Simulation summary

Ti4Ru2Fe4Ir2Zn3Ga (Fmm2) by GAM (remark: doubtful) → density of states N(E) averaged over approximately EF ± 0.4 eV 0.967 states/eV per atom, spin polarisation of the electronic states near the Fermi level -54.87 %, maximum atom-resolved spin moment 2.446 μ_B